Within DFT-LDA, RbZnP in P63/mmc is found to have a mean atomic volume of 24.4 Å^3/atom.

PbNaH in P2₁/m, #11 was studied in AM05, where its formation energy per atom equals 0.01 eV atom⁻¹.

Within r2SCAN meta-GGA, InAl3AsBi3 in Amm2 (on the lattice of InAl3AsSb3) is found to have an average distance from each atom to its closest neighbor of 2.579 angstrom and an average of the 4 shortest interatomic distances from the Bi site of 2.704 angstrom.

Fe₂GaV in P4/mmm, #123 was studied in SevenNet-l3i5 (machine-learned potential), where its formation energy per atom equals -0.24 eV atom⁻¹.

Within vdW-DF-C09, In4SeS3 in Pm is found to have a formation energy per atom of -0.61 eV atom⁻¹.

Ga₂CoRu in C2/m, #12 was studied in HSE06 hybrid DFT, where its N(E) within ~0.4 eV of EF equals 0.263 states/eV per atom.

SnLi₂Na₂O₄ in C2/m, #12 (+1.5% strain applied along the [100] axis) was studied in DFT-LDA, where its strain energy per atom equals 0.867 meV atom⁻¹ and its uniaxial stress (+ tensile, − compressive) equals 1.616 GPa.

Within r2SCAN meta-GGA, SnNiIn in P4₂/mmc, #131 is found to have a crystallographic density Dx of 8.179 g/cc, an average distance from each atom to its closest neighbor of 2.681 angstrom, an a-axis length of 4.381 angstrom, a c of 6.182 angstrom and an average of the 10 shortest interatomic distances from the In site of 2.930 angstrom.

Ga₂Na₂OSe₃ in C2, #5 was studied in r2SCAN meta-GGA, where its ε(0) equals 10.0.

CdK₂SiS₄ in I-42m, #121 was studied in HSE06 hybrid DFT, where its theoretical direct band gap equals 4.162 eV.

Mn₃CrHf₂ in R-3m, #166 was studied in DFT-LDA (remark: doubtful), where its N(E) within ~0.2 eV of EF equals 0.975 states/eV per atom, its electron spin polarization in an energy window around EF equals 31.71 % and its maximum local spin moment equals 1.175 Bohr magnetons.

Within N12, InKO₂ in P6₃/mmc, #194 is found to have an average electron effective mass of 0.33 m₀.

Within DFT (PBEsol), ZnCdMgSe₃ in P3m1, #156 is found to have an average electron effective mass of 0.10 m₀.

Within r2SCAN meta-GGA, PbAu₃Sr₂ in R-3m, #166 is found to have a formation energy per atom of -0.57 eV atom⁻¹.

Sc2InGaN4 in P2/m (+0.8% biaxial strain in the (001) plane) was studied in r2SCAN meta-GGA, where its strain energy per atom equals 1.964 meV atom⁻¹ and its mean biaxial stress (tension positive) equals 3.711 GPa.

Ca2Zn2SiGe in P-6m2 was studied in r2SCAN meta-GGA (remark: without LO-TO splitting), where its top zone-centre optical mode equals 314 cm^-1.

AlIn₃Mg₂O₈ in R-3m, #166 was studied in r2SCAN meta-GGA, where its theoretical direct band gap equals 2.834 eV.

Within BLYP, NiAgIn4 in P4/mmm is found to have a N(E) within ~0.2 eV of EF of 0.434 states/eV per atom, a shear modulus (VRH average) of 17.08 GPa, an E_VRH of 44.91 GPa, a second-order elastic constant C11 of 64.35 GPa, a second-order elastic constant C12 of 31.38 GPa and a second-order elastic constant C13 of 27.61 GPa.

Within rVV10, ThK₂I₂Br₄ in C2/m, #12 is found to have a formation energy per atom of -1.91 eV atom⁻¹.

Within r2SCAN meta-GGA, Al₄In₂P₃As₃ in P3m1, #156 is found to have an ε(0) of 10.7.

Within HSE06 hybrid DFT, Al₂AgAu₂La in P-3m1, #164 (at the lattice parameters of SrAu₂AgAl₂) is found to have a N(E) within ~0.2 eV of EF of 0.415 states/eV per atom.

Within PET-MAD-S 1.6 (machine-learned potential), SnAgPdZr in F-43m, #216 is found to have a mean atomic volume of 18.5 Å^3/atom.

Within TASK, Zn₄Hg₂S₅Se in R3m, #160 is found to have an average electron effective mass of 0.20 m₀.

Within r2SCAN meta-GGA, Ga2Al2P3Sb in C2 is found to have a harmonic average of the effective mass of holes over crystal directions of 0.259 m₀.